DFT results

Q: What does r2SCAN+rVV10 give for I-4 InPS4(100) on P63mc AlN(10-10)?
A: The work of interfacial separation is 0.752 J/m^2, the d_min (film–substrate) is 1.74 angstrom and the potential step due to the interface dipole is 1.12 eV.

Task: estimate the r2SCAN meta-GGA result for orthorhombic VMg2N3 in Cmc21, orthorhombic.
Answer: volume per atom 12 Å3/atom

Task: estimate the r2SCAN+rVV10 result for a Pm-3m PrMg (100)/R-3 La4Ti3O12 (10-14) stack, coincidence cell 2.
Answer: d_min (film–substrate) 2.40 angstrom and potential step due to the interface dipole 0.522 eV

Q: What does r2SCAN+rVV10 give for Fm-3m Rh(100) on P4/nmm AgLaOS(001)?
A: The d_min (film–substrate) is 2.35 angstrom and the potential step due to the interface dipole is 2.54 eV.

Task: estimate the r2SCAN with HSE06 band edges result for InTi on amorphous SiO2 (remark: a learned potential made the glass; doubtful).
Answer: p-SBH 5.08 eV

Q: What does r2SCAN+rVV10 give for Im-3m V(110) on P213 CoSi(100), fit 4?
A: The work of interfacial separation is 5.01 J/m^2, the d_min (film–substrate) is 2.38 angstrom and the V_CPD is 0.296 eV.

Task: estimate the r2SCAN+rVV10 result for a R-3m PtCoO2 (0001)/I4/mmm Ca4As2O (001) stack (remark: this method failed a lab check: work of separation).
Answer: work of interfacial separation 2.75 J/m^2

Q: What does r2SCAN meta-GGA give for Hf3Bi on amorphous Al2O3 (remark: a learned potential made the glass)?
A: The work function of the metal surface exposed by separating the interface is 3.74 eV and the W_sep (unrelaxed) is 1.44 J/m^2.

Task: estimate the r2SCAN+rVV10 with HSE06 band edges result for a film of R-3m Ba3V2O8 (01-12) on I4/mmm BaO2 (001).
Answer: valence-band offset (Ba3V2O8 minus BaO2) -1.60 eV and conduction-band offset (Ba3V2O8 minus BaO2) -0.113 eV

Task: estimate the r2SCAN+rVV10 result for Pna21 ZnGeN2(010) on P4/nmm WO3(001).
Answer: work of interfacial separation 0.742 J/m^2, d_min (film–substrate) 1.90 angstrom and potential step due to the interface dipole -0.0174 eV

Task: estimate the r2SCAN+rVV10 with HSE06 band edges result for P63/mmc K3P(0001) on F-43m ZnS(110).
Answer: valence-band offset (K3P minus ZnS) 3.21 eV and conduction-band offset (K3P minus ZnS) 0.678 eV

Q: What does a dielectric-dependent hybrid with spin–orbit coupling give for the LaScO3/BaSnO3 heterojunction on a (001) Ba0.5Pb0.5SnO3 substrate?
A: The valence-band offset (LaScO3 minus BaSnO3) is 0.463 eV, the computed bandgap of LaScO3 is 6.10 eV and the computed bandgap of BaSnO3 is 3.18 eV.

Task: estimate the r2SCAN+rVV10 result for an Ia-3 Gd2O3 (110)/Cc Ga2Se3 (010) stack.
Answer: work of interfacial separation 1.39 J/m^2, d_min (film–substrate) 1.84 angstrom and potential step due to the interface dipole -2.29 eV

Q: What does r2SCAN+rVV10 with HSE06 band edges give for Pmmn Cu3Sn(100) on Fm-3m PbTe(111) (remark: this method failed a lab check: a barrier's change between two metals on one substrate)?
A: The p-SBH is 0.316 eV.

Q: What does r2SCAN meta-GGA give for InGaAs2 (001) covered by NiGe?
A: The interfacial energy γ is 1.14 J/m^2.

Q: What does r2SCAN+rVV10 give for R-3m LaCuO2(01-12) on Fm-3m CaS(100)?
A: The work of interfacial separation is 0.964 J/m^2, the d_min (film–substrate) is 2.35 angstrom and the potential step due to the interface dipole is -0.545 eV.

Q: What does r2SCAN meta-GGA give for PtSi on InGaP2(001)?
A: The interfacial energy γ is 0.670 J/m^2.

Q: What does r2SCAN+rVV10 with HSE06 band edges give for the Pm-3m NbIr3 (100)/P-43m Cu3VSe4 (100) contact (remark: this method failed a lab check: a barrier's change between two metals on one substrate)?
A: The n-SBH is 0.539 eV and the p-SBH is 1.16 eV.

Q: What does r2SCAN+rVV10 give for a Pnma PtSi (100)/I-42d CuBSe2 (110) stack?
A: The d_min (film–substrate) is 2.00 angstrom and the potential step due to the interface dipole is 0.298 eV.

Task: estimate the an optimally tuned hybrid (PBE-based) result for orthorhombic CaO3 in Aea2, orthorhombic.
Answer: computed lowest direct band gap minus fundamental band gap from the optimally tuned hybrid 0.00 eV, tuned short-range Hartree–Fock exchange fraction 41.1 % and position variance ⟨r²⟩ − ⟨r⟩² of the tuning Wannier function 2.23 Å²

Q: What does r2SCAN+rVV10 give for Fm-3m ScSb(100) on P4/nmm ThOSe(001), fit 2 (remark: this method failed a lab check: work of separation)?
A: The work of interfacial separation is 0.329 J/m^2.

Q: What does r2SCAN+rVV10 with HSE06 band edges give for V(110) on Y2SiO5(001) (X2 oxyorthosilicate structure)?
A: The n-SBH is 2.13 eV.

Task: estimate the r2SCAN+rVV10 with HSE06 band edges result for the Pm-3m LuPd (100)/I-42d SiO2 (100) contact, coincidence cell 4 (remark: this method failed a lab check: a barrier's change between two metals on one substrate).
Answer: n-SBH 2.08 eV and p-SBH 5.75 eV

Q: What does r2SCAN+rVV10 with HSE06 band edges give for a film of Fm-3m GeTe (111) on I41/amd CaCrO4 (100)?
A: The valence-band offset (GeTe minus CaCrO4) is 3.67 eV and the conduction-band offset (GeTe minus CaCrO4) is 0.392 eV.